Simulation summary

[HSE] non-crystalline In-Ga oxide of metal composition In:Ga = 2:1, O vacancy with one H 2.7 Å away (charge 0; as H on metal; the missing O was bonded to 2 In and 2 Ga; the metals nearest to the vacant site are In at 1.9 Å, Ga at 2.1 Å, In at 2.2 Å, Ga at 2.5 Å and Ga at 3.6 Å) (remark: not checked against measurements; a learned potential made the glass): energy relative to the mean of the two neighbouring charge states (positive if this form is never stable) = 1.66 eV
[HSE] non-crystalline In-Zn oxide of metal composition In:Zn = 1:5, O vacancy with one H 3.3 Å away (charge 0; as H on metal; the missing O was bonded to 4 Zn; the metals nearest to the vacant site are In at 1.8 Å, Zn at 2.0 Å, Zn at 2.1 Å, In at 2.5 Å and Zn at 3.4 Å) (remark: not checked against measurements; a learned potential made the glass; a separate and much higher structure than the next lower charge's; it may ionize in a larger cell): energy relative to the mean of the two neighbouring charge states (positive if this form is never stable) = 2.60 eV
[HSE] a-In–Ga–Zn–O with cation ratio In:Ga:Zn = 2:1:1, interstitial H (charge 0; as H on metal; nearest metals Zn at 1.7 Å, In at 2.1 Å, Zn at 2.6 Å, In at 2.8 Å and In at 3.0 Å) (remark: not checked against measurements; a learned potential made the glass; the structure isn't a minimum in HSE06): energy relative to the mean of the two neighbouring charge states (positive if this form is never stable, counting only the hydride at -1) = 2.27 eV
[HSE] amorphous In-Ga-Zn oxide (In:Ga:Zn = 3:2:1), O vacancy holding one H (charge 0; as H on metal; the missing O was bonded to 1 In, 1 Ga and 1 Zn; nearest metals Ga at 1.9 Å, In at 2.0 Å, Zn at 2.3 Å, In at 2.8 Å and Ga at 3.0 Å) (remark: not checked against measurements; a learned potential made the glass; it may ionize in a larger cell): energy relative to the mean of the two neighbouring charge states (positive if this form is never stable) = 1.03 eV
[HSE] low-density amorphous structure of InGaZnO₄ at 5.24 grams per cubic centimetre, O vacancy with one H 4.1 Å away (charge 0; as H on metal; the missing O was bonded to 2 In and 1 Zn; the metals nearest to the vacant site are In at 1.8 Å, In at 1.9 Å, Zn at 2.2 Å, Zn at 2.5 Å and In at 3.5 Å) (remark: not checked against measurements; a learned potential made the glass): energy relative to the mean of the two neighbouring charge states (positive if this form is never stable) = 1.41 eV
[HSE] a-In–Ga–Zn–O with cation ratio In:Ga:Zn = 2:1:2, O vacancy with one H 3.6 Å away (charge 0; as H on metal; the missing O was bonded to 1 In, 1 Ga and 1 Zn; the metals nearest to the vacant site are In at 1.9 Å, In at 2.0 Å, In at 2.1 Å, In at 3.3 Å and In at 3.8 Å) (remark: not checked against measurements; a learned potential made the glass): energy relative to the mean of the two neighbouring charge states (positive if this form is never stable) = 1.09 eV
[HSE] a-In–Ga–Zn–O with cation ratio In:Ga:Zn = 4:1:1, O vacancy holding one H (charge 0; as H on metal; the missing O was bonded to 3 In; nearest metals In at 1.9 Å, In at 2.3 Å, In at 2.8 Å, In at 3.1 Å and Ga at 3.1 Å) (remark: not checked against measurements; a learned potential made the glass; the structure isn't a minimum in HSE06; a separate and much higher structure than the next lower charge's): energy relative to the mean of the two neighbouring charge states (positive if this form is never stable) = 2.44 eV